When ordered Fr₂KI₀.₅Cl₂.₅ (No. 164) (at 2 GPa) is calculated with HSE, the volume per atom is 39 Å^3/atom.